Simulation summary

compound; symmetry; case; method; remark; result
Nb3Mo; P4/mmm, no. 123; V_Nb^{0} center (next to 4 Mo and 4 Nb), Mo-rich limit, 32-atom supercell; GGA-PBEsol; -; formation energy 3.56 eV
Cd3Zn5Se8; Pmm2, no. 25; -; r2SCAN meta-GGA; -; "a-axis lattice constant 4.109 Å; b lattice parameter 4.109 Å; length of lattice vector c 23.58 Å"
NbMoGe4(100) surface; C2/m, no. 12; t_film = 12.5 Å; HSE03; doubtful: it includes the strain energy of another functional's geometry; specific surface energy 1.49 J/m2
Mo3Rh5; Amm2, no. 38; Ta_Mo center (site 3 of 3), 1 out of 12; r2SCAN meta-GGA; -; DOS near E_F (about ±0.4 eV) 0.771 states/eV per atom
chalcopyrite-type CuPN2; -; Pt_Cu center, 1 out of 8; HSE06 hybrid DFT; -; ΔE_sub 2.66 eV
LiMnO2; Fddd; neutral O vacancy, 32-atom cell, from the pure elements; HSE06 hybrid DFT; doubtful: it includes the strain energy of another functional's geometry; formation energy 3.93 eV
La4InGe; P21/m, no. 11; La_i^{0} center, simulation box of 24 atoms; vdW-DF2; -; DOS near E_F (about ±0.4 eV) 1.160 states/eV per atom
Hf3SnSe8; P2/m, no. 10; 2D sheet, 1 ML; r2SCAN+rVV10; doubtful: it includes the strain energy of another functional's geometry; formation energy -1.15 eV per atom
Cd6SSe4Te; C2; (100) surface, 19.4 Å film; HSE06 hybrid DFT; -; electron affinity 4.33 eV
LaPd4Zn8; C2/m, no. 12; Ga_Zn center (14-fold site), 1 out of 16; HSE12s; -; DOS near E_F (about ±0.4 eV) 0.391 states/eV per atom
antimonselite (Sb2Se3); -; 2D sheet, 2L; PET-MAD-S 1.6+D3(BJ) (machine-learned potential); -; cleaving energy 0.43 J/m2
Lu4Se3S; Pm-3m, no. 221; -; DFT-LDA; -; DOS near E_F (about ±0.4 eV) 0.480 states/eV per atom
CsAuF6(11-20) surface; R-3m, no. 166; t_film = 12.1 Å; HSE12; -; electron affinity 5.79 eV
ZrVO4; P2/c, no. 13; Zr_V^{0} center, simulation box of 24 atoms; r2SCAN+rVV10; -; "total spin moment m_s of the cell 3 μB; largest single-site spin moment (m_max) 0.832 μB"
Mg2Hg5Te7; Cm, no. 8; V_Te^{0} center (site 1 of 7), simulation box of 42 atoms; PBE0; doubtful: the result may have an error that comes from the set-up or the analysis; "computed largest eigenvalue gap in the neighborhood of the Fermi level 0.960 eV; computed E_LUMO − E_HOMO 0.960 eV"
Sr2LaTe3; -; (11-20) surface slab, film thickness ~9 Å, {110}-oriented with respect to the parent cubic axes; GGA-PBEsol; -; DOS near E_F (about ±0.2 eV) 0.370 states/eV per atom